DFT results

crystal & symmetry & method & remark & result & observed \\
\hline
orthorhombic copper germanate & - & r2SCAN+U & - & maximum magnetic moment on an individual atom 0.73 μB; net magnetization 0.00 T; energy by which FM order is favored over the best competing order -15 meV per magnetic atom & - \\
Ni2Ga2O5 & C2/m & r2SCAN+U & - & maximum magnetic moment on an individual atom 1.66 μB; net magnetization 0.00 T; energy by which FM order is favored over the best competing order -73 meV per magnetic atom & - \\
Ca2Cu5CoO8 & P-4m2, No. 115 & r2SCAN+U & - & maximum magnetic moment on an individual atom 2.45 μB; net magnetization 0.00 T; energy by which FM order is favored over the best competing order -76 meV per magnetic atom & - \\
LiFe(O2)2 & P42/n, No. 86 & DFT-HSE06 & - & maximum magnetic moment on an individual atom 3.69 μB; net magnetization 0.00 T; energy by which FM order is favored over the best competing order -77 meV per magnetic atom & - \\
rhombohedral nickel monosulfide & - & DFT-r2SCAN & - & maximum magnetic moment on an individual atom 0.57 μB; net magnetization 0.00 T; Fermi-level spin polarization magnitude 0.00 %; energy by which FM order is favored over the best competing order -5 meV per magnetic atom & NiS (NiAs type, P63/mmc): ordered moment = 1.7 μB (for Ni, low-temperature phase, approximate) \\
Sc3TiMnP5 & P4/nmm, No. 129 & r2SCAN+rVV10 & the magnetic order is undecided & maximum magnetic moment on an individual atom 3.93 μB; net magnetization 0.25 T; Fermi-level spin polarization magnitude 39 %; energy by which FM order is favored over the best competing order 1 meV per magnetic atom & - \\
AlVO3 & R-3 & r2SCAN+U & the magnetic order is undecided & maximum magnetic moment on an individual atom 1.49 μB; net magnetization 0.00 T & - \\
CuNbO4 & P21/m & DFT-r2SCAN & - & maximum magnetic moment on an individual atom 0.86 μB; net magnetization 0.31 T & - \\
SrLa2CoO6 & P-1 & r2SCAN+U & - & maximum magnetic moment on an individual atom 2.73 μB; net magnetization 0.00 T; energy by which FM order is favored over the best competing order -194 meV per magnetic atom & - \\
Ru2P2Se & P21, No. 4 & r2SCAN+rVV10 & - & maximum magnetic moment on an individual atom 0.27 μB; net magnetization 0.00 T; Fermi-level spin polarization magnitude 0.00 % & - \\
Co2NbMoS6 & C2/m & r2SCAN+rVV10 & - & maximum magnetic moment on an individual atom 2.11 μB; net magnetization 0.00 T; Fermi-level spin polarization magnitude 0.00 %; energy by which FM order is favored over the best competing order -53 meV per magnetic atom & - \\
Fe2CuGe & F-43m, No. 216 & DFT-r2SCAN & - & maximum magnetic moment on an individual atom 2.82 μB; net magnetization 0.00 T; Fermi-level spin polarization magnitude 0.00 %; energy by which FM order is favored over the best competing order -14 meV per magnetic atom & - \\
La2HfO4 & P3m1, No. 156 & DFT-r2SCAN & the magnetic order is undecided & maximum magnetic moment on an individual atom 0.22 μB; net magnetization 0.05 T; Fermi-level spin polarization magnitude 98 % & - \\
MnF3 & C2/c & r2SCAN+U+rVV10 & - & maximum magnetic moment on an individual atom 3.30 μB; net magnetization 0.97 T; energy by which FM order is favored over the best competing order 6 meV per magnetic atom & ordered moment = 4 μB (monoclinic, for Mn, neutron diffraction) \\
TaV2In & Pm-3m, No. 221 & DFT-r2SCAN & - & maximum magnetic moment on an individual atom 2.07 μB; net magnetization 0.00 T; energy by which FM order is favored over the best competing order -325 meV per magnetic atom & - \\
Ti4Ta7Mn & P4/mmm, No. 123 & DFT-PBEsol & - & maximum magnetic moment on an individual atom 1.41 μB; net magnetization 0.00 T; Fermi-level spin polarization magnitude 0.00 %; energy by which FM order is favored over the best competing order -15 meV per magnetic atom & - \\
Cr3Mn3In2 & P4/mmm & DFT-r2SCAN & - & maximum magnetic moment on an individual atom 3.85 μB; net magnetization 0.72 T; Fermi-level spin polarization magnitude 9 % & - \\
YCo3Ti2N4 & C2/m, No. 12 & DFT-r2SCAN & the magnetic order is undecided & maximum magnetic moment on an individual atom 2.09 μB; net magnetization 0.57 T; Fermi-level spin polarization magnitude 46 % & - \\
CuAuCrO5 & Cmme, No. 67 & r2SCAN+U & - & maximum magnetic moment on an individual atom 0.86 μB; net magnetization 0.00 T; energy by which FM order is favored over the best competing order -7 meV per magnetic atom & - \\
Sc3Co4Pd2In2Sn & Immm, No. 71 & DFT-r2SCAN & - & maximum magnetic moment on an individual atom 1.53 μB; net magnetization 0.00 T; Fermi-level spin polarization magnitude 0.00 %; energy by which FM order is favored over the best competing order -55 meV per magnetic atom & - \\
CoNbF6 & P-1, No. 2 & r2SCAN+U & - & maximum magnetic moment on an individual atom 2.62 μB; net magnetization 0.00 T; energy by which FM order is favored over the best competing order -4 meV per magnetic atom & - \\
iron trifluoride (FeF3) & P42/mnm, No. 136 & r2SCAN+U & - & maximum magnetic moment on an individual atom 4.06 μB; net magnetization 0.00 T; energy by which FM order is favored over the best competing order -92 meV per magnetic atom & FeF3 (R-3c): saturation magnetisation = 0.004 T (300 K, weak ferromagnetic moment); FeF3 (pyrochlore, Fd-3m): ordered moment = 3.32 μB (for Fe, neutron diffraction) \\
Sn2MoTe5 & P-3m1, No. 164 & r2SCAN+rVV10 & the magnetic order is undecided & maximum magnetic moment on an individual atom 2.14 μB; net magnetization 0.00 T; Fermi-level spin polarization magnitude 0.00 %; energy by which FM order is favored over the best competing order -2 meV per magnetic atom & - \\
CaMo4Au2 & P4mm & DFT-r2SCAN & the magnetic order is undecided & maximum magnetic moment on an individual atom 0.15 μB; net magnetization 0.03 T; Fermi-level spin polarization magnitude 16 %; energy by which FM order is favored over the best competing order 0.0 meV per magnetic atom & - \\